Computed values

1. Co5Ni2, slab model of the (001) surface, film thickness ~11 Å, {210}-oriented with respect to the parent cubic axes, Cu in place of the outermost Co: DFT-PBEsol density of states N(E) averaged over approximately E_F ± 0.2 eV 1.095 states/eV per atom, spin polarization near E_F -71.00 %, maximum spin magnetic moment on a single atom 1.697 μ_B
2. Rb2CaBr4 [C2/m], (110) surface, 8.2 Å film: DFT (LDA) IP 6.57 eV
3. BaCuSi2P3 [P2_1/m, No. 11], Na_Ba center, 1 out of 6: DFT-r2SCAN (remark: doubtful) substitution energy 2.72 eV
4. Ca3Pd2 [P4/mbm], neutral Ca vacancy (6-fold site), 30-atom cell, Ca-rich: vdW-DF3-opt2 (remark: doubtful: it includes the strain energy of another functional's geometry) formation energy 2.68 eV
5. LiH3S2 [C2/m, No. 12]: r2SCAN+D3(BJ) (remark: doubtful) m_h* (harmonic average over directions) 1.369 mₑ
6. CsNa2H2F [Immm, No. 71], (010) slab, d_slab = 6.9 Å: HISS+SOC IP 5.05 eV
7. Ti2CoIrAs2 [P-4m2, No. 115]: MS1 atomic volume 15.7 Å3/atom
8. L10 CoPt [P4/mmm, No. 123]: PBEsol+DMFT max. long-lived d moment (PM state) 1.404 μ_B, largest instantaneous d-electron local moment 1.847 μ_B